* Li2InSbSe4 (I-4m2), (100) surface, 13.9 Å film: DFT-r2SCAN density of states within about 0.2 eV of the Fermi level 0.032 states/eV per atom
* GaPd7As2 (I4/mmm, No. 139), (100) facet, film 5.9 angstroms in thickness: DFT-HSE06 density of states within about 0.2 eV of the Fermi level 0.251 states/eV per atom
* ordered Mg0.5Zn0.5HfPt2 (R-3m, No. 166): DFT-r2SCAN density of states within about 0.2 eV of the Fermi level 0.459 states/eV per atom
* Sn2Cu (Fm-3m, No. 225), (311) facet, film 9.6 angstroms in thickness: DFT-HSE06 density of states within about 0.2 eV of the Fermi level 0.372 states/eV per atom
* Y2PtTe (R3m), (11-20) surface, 10.3 Å film: DFT-r2SCAN density of states within about 0.2 eV of the Fermi level 0.357 states/eV per atom
* Ga4NiRu2La (R-3m, No. 166), (10-10) facet, film 3.6 angstroms in thickness: r²SCAN+rVV10 density of states within about 0.2 eV of the Fermi level 0.448 states/eV per atom
* Mn3Sb2 (R-3m, No. 166), (10-11) facet, film 4.5 angstroms in thickness: DFT-r2SCAN density of states within about 0.2 eV of the Fermi level 0.394 states/eV per atom, spin polarisation near the Fermi level -0.66 %, largest spin moment on one atom 4.105 μB
* Mg2NiGa3 (Cmcm), (010) surface, 12.7 Å film: DFT (LDA) density of states within about 0.2 eV of the Fermi level 0.434 states/eV per atom
* CoRh (I41/amd, No. 141), (101) facet, film 13.0 angstroms in thickness: BLYP density of states within about 0.2 eV of the Fermi level 1.672 states/eV per atom, spin polarisation near the Fermi level -17.52 %, largest spin moment on one atom 1.914 μB
* Ti3TaGa2C2 (P3m1), (11-20) surface, 7.6 Å film: DFT (LDA) density of states within about 0.2 eV of the Fermi level 0.659 states/eV per atom
* Ru5Pt (P-6m2): DFT (LDA) density of states within about 0.2 eV of the Fermi level 0.919 states/eV per atom
* MgNi2In4 (R-3m), (10-11) surface, 11.1 Å film: WC density of states within about 0.2 eV of the Fermi level 0.557 states/eV per atom